1. Rb<sub>3</sub>Tl<sub>3</sub>Bi<sub>2</sub> (space group Cmcm), (101) surface: r²SCAN surface energy γ 0.19 J/m2
2. Zr<sub>6</sub>RuBi<sub>2</sub> (space group P-62m), (11-20) surface: r²SCAN surface energy γ 1.33 J/m2
3. Sr5Ag2O8 (space group Immm), (103) surface: r²SCAN surface energy γ 0.89 J/m2
4. Cu<sub>2</sub>ZnMnTe<sub>4</sub> (space group I-42m), (001) surface: r²SCAN surface energy γ 0.30 J/m2